a mean-field microkinetic model on optB88-vdW//rev-vdW-DF2 (worse than guessing on published processes) predicts that thermal ALD of Ru on Ru(0001) using Ru(CH2CHCH2)2(COD) followed by N2H4 (doses: 10 Pa for 2 s then 100 Pa for 10 s, with 5 s purges, cod: 1,5-cyclooctadiene) (remark: this model missed its lab check; the model has no sink for the precursor's carbon, so any that stays limits growth; self-limited growth) has a net per-cycle Ru growth at 400 °C of 1.2 atoms/nm².